{"compound": "hexagonal Hf3Cu4SiGe", "space_group": "No. 174", "method": "rSCAN", "DOS within ~0.4 eV of E_F [states/eV per atom]": 0.314}
{"compound": "HfZrGe2", "space_group": "R-3m", "system": "neutral Ge vacancy, 52-atom cell", "method": "optB88-vdW", "DOS within ~0.4 eV of E_F [states/eV per atom]": 0.292}
{"compound": "monoclinic CaNbSi2O7", "space_group": "No. 5", "method": "DFT (PBEsol)", "DOS within ~0.4 eV of E_F [states/eV per atom]": 0.591}
{"compound": "monoclinic WTiSn2S8", "space_group": "No. 12", "method": "v2-sregTM", "DOS within ~0.4 eV of E_F [states/eV per atom]": 0.405}
{"compound": "hexagonal LaMn3Ge2", "space_group": "No. 194", "method": "DFT (LDA)", "DOS within ~0.4 eV of E_F [states/eV per atom]": 1.037, "spin polarization near E_F [%]": -41.08, "highest spin moment of any atom [μB]": 3.275}
{"compound": "Li14MnCuO9", "space_group": "P3", "method": "DFT (r2SCAN)", "remark": "doubtful: the run may have ended in a false, metastable or unconverged electronic or spin state", "DOS within ~0.4 eV of E_F [states/eV per atom]": 0.290, "spin polarization near E_F [%]": -5.85, "highest spin moment of any atom [μB]": 3.598, "ΔH_mix relative to Li14Mn2O9 (P-3) and Li14Cu2O9 (P-3) [meV per atom]": -4.616}
{"compound": "tetragonal La2Ru3RhGe4", "space_group": "No. 115", "system": "neutral lanthanum-on-ruthenium antisite (La_Ru) (site 1 of 3), 30-atom host supercell", "method": "DFT (r2SCAN)", "DOS within ~0.4 eV of E_F [states/eV per atom]": 0.501}
{"compound": "tetragonal Nb3Ge2", "space_group": "No. 127", "method": "r2SCAN+rVV10", "DOS within ~0.4 eV of E_F [states/eV per atom]": 0.525}
{"compound": "monoclinic HfZr3SeTe7", "space_group": "No. 6", "method": "HSE06+D3(BJ)", "DOS within ~0.4 eV of E_F [states/eV per atom]": 0.137}
{"compound": "tetragonal Mg12RhIn3", "space_group": "No. 123", "system": "substitutional aluminum on the indium site (Al_In) (site 2 of 2), 16.7% Al doping", "method": "DFT (LDA)", "DOS within ~0.4 eV of E_F [states/eV per atom]": 0.443}
{"compound": "orthorhombic Ta2MoVS8", "space_group": "No. 25", "system": "neutral sulfur-on-tantalum antisite (S_Ta) (site 1 of 2), 24-atom host supercell", "method": "rVV10", "DOS within ~0.4 eV of E_F [states/eV per atom]": 0.429, "spin polarization near E_F [%]": -15.20, "net spin magnetic moment per cell [μB]": 3.129, "highest spin moment of any atom [μB]": 1.045}
{"compound": "hexagonal TaNbW2S8", "space_group": "No. 187", "method": "GFN1-xTB (tight binding)", "DOS within ~0.4 eV of E_F [states/eV per atom]": 0.484}
{"compound": "Sn4S3Se3Te2", "space_group": "Pm", "system": "As substituting for S (site 3 of 3), 1 in 6", "method": "HSE12s", "DOS within ~0.4 eV of E_F [states/eV per atom]": 0.158}
{"compound": "tetragonal Zr2NbSb", "space_group": "No. 123", "method": "r2SCAN+SOC", "DOS within ~0.4 eV of E_F [states/eV per atom]": 0.636}
{"compound": "tetragonal Nb5W3", "space_group": "No. 123", "system": "neutral tungsten-on-niobium antisite (W_Nb) (site 2 of 3), 32-atom host supercell", "method": "r2SCAN+SOC", "DOS within ~0.4 eV of E_F [states/eV per atom]": 0.846}
{"compound": "orthorhombic In2Ga3Sb5", "space_group": "No. 22", "system": "substitutional selenium on the antimony site (Se_Sb) (next to 4 In and 2 Sb), 1/15 substitution", "method": "r2SCAN+rVV10", "DOS within ~0.4 eV of E_F [states/eV per atom]": 0.366}